Calculations on tetragonal NbTa<sub>4</sub>C<sub>5</sub> (I4/mmm) with PET-OMAD-S (machine-learned potential) yield a shear modulus (Hill average) of 152.2 GPa, a Young's modulus (Hill average) of 390.8 GPa, an elastic constant C11 of 493.3 GPa, an elastic constant C12 of 278.5 GPa, an elastic constant C13 of 133.2 GPa and an elastic constant C33 of 636.2 GPa.
With GGA-PBE, we obtain for a 2D sheet of MoWO<sub>6</sub> (-1.2% uniaxial strain along a shortest lattice vector) an energy relative to the unstrained cell of 1.429 meV/atom and a uniaxial stress, positive in tension of -1.864 N/m.
With GGA-PBE, we obtain for CaF2-type nickel disilicide (at 12 GPa) a lattice constant a of 5.318 Å, a density of 5.073 g/cm³, a mean distance to the nearest neighbour of 2.303 Å, a shortest distance from Ni to its first shell of neighbours of 2.303 Å, a longest distance from Ni to its first shell of neighbours of 2.303 Å and a change in volume of -6.732 %. In experiments on NiSi2 (C1, Fm-3m) at ambient pressure, the density is 4.859 g/cm³ (X-ray). In experiments on NiSi2 (fluorite, Fm-3m) at ambient pressure, a = 5.395 Å.
With rVV10, we obtain for rhombohedral Hf<sub>2</sub>Si<sub>4</sub>C<sub>5</sub> (R-3m) a density of states within about 0.4 eV of the Fermi level of 0.198 states/eV per atom.
Calculations on trigonal tin(IV) oxide (P3<sub>1</sub>21) with GGA-PBEsol yield an energy relative to the P6222 structure of -87.86 meV/atom.
Calculations on orthorhombic SnPb<sub>4</sub>S<sub>5</sub> (Immm) with PET-OMAD-S (machine-learned potential) yield a volume of 25.3 Å³/atom.
With GGA-PBEsol, we obtain for monoclinic Zn<sub>3</sub>CdF<sub>8</sub> (C2/m) a shear modulus (Hill average) of 30.76 GPa, a Young's modulus (Hill average) of 83.55 GPa, a Poisson's ratio (Hill average) of 0.358, a longitudinal speed of sound in a polycrystal of 5.222 km/s and a transverse speed of sound in a polycrystal of 2.455 km/s.
With MACE-MPA-0 (machine-learned potential), we obtain for orthorhombic Al<sub>3</sub>Cu<sub>2</sub>Pt (Fmm2) a volume of 14.4 Å³/atom.
With GGA-PBEsol, we obtain for orthorhombic Ti<sub>8</sub>CN<sub>3</sub> (C222) (at 4 GPa) a density of states within about 0.4 eV of the Fermi level of 0.502 states/eV per atom.
Calculations on a sheet of WTe2 with GGA-PBEsol yield a lattice constant a of 3.488 Å, a mean distance to the nearest neighbour of 2.708 Å, a height between the outermost atoms of 3.622 Å, a shortest distance from W to its first shell of neighbours of 2.708 Å and a longest distance from W to its first shell of neighbours of 2.708 Å.
With r²SCAN, we obtain for rhombohedral FeBi<sub>2</sub>LaO<sub>6</sub> (R3) (at 5 GPa) a net magnetic moment of 0.50 μB/atom.
With PBE0@PBE, we obtain for rhombohedral Sn<sub>2</sub>ZnCdO<sub>6</sub> (R3) (-0.5% biaxial strain in the (0001) plane) a calculated band gap of 3.43 eV.